DFT results

| Crystal | Symmetry | System | Functional | Isotropic hyperfine constant a(⁷Li) [MHz] | Anisotropic ⁷Li hyperfine constant b (A∥ = a + 2b) [MHz] | ⁷Li quadrupole coupling constant (QCC) [MHz] | EFG asymmetry parameter η | Spin density integrated over the atom's Voronoi cell [electrons] | Atomic s spin population ρs (PAW sphere) [electrons] |
|---|---|---|---|---|---|---|---|---|---|
| wurtzite GaN | P63mc, #186 | defect pair of a silicon-for-gallium substitution and a lithium-for-gallium substitution, charge 0, spin 1/2, about Cs symmetry, nucleus: Li with 3 N at 1.95 to 2.02 Å, part of the defect, 2.47 Å from the atom with the most spin | HSE | -5.92 | 2.43 | -0.38 | 0.30 | 0.020 | -0.001 |